First-principles data

Q: What does r²SCAN give for SrRh2SnAs (P4/nmm)?
A: The reflectivity (450 nm) is 42 %, the reflectivity (550 nm) is 51 %, the reflectivity (633 nm) is 55 % and the reflectivity (650 nm) is 56 %.

Task: estimate the r²SCAN result for Y$_3$ScRh$_4$ (P4/mmm).
Answer: reflectivity (450 nm) 30 %, reflectivity (550 nm) 43 %, reflectivity (633 nm) 54 % and reflectivity (650 nm) 56 %

Q: What does r²SCAN give for Mg$_2$RhIr (Cm)?
A: The reflectivity (450 nm) is 62 %, the reflectivity (550 nm) is 60 %, the reflectivity (633 nm) is 56 % and the reflectivity (650 nm) is 56 %.

Task: estimate the r²SCAN result for ScCoBC (P4/nmm).
Answer: reflectivity (450 nm) 44 %, reflectivity (550 nm) 48 %, reflectivity (633 nm) 51 % and reflectivity (650 nm) 51 %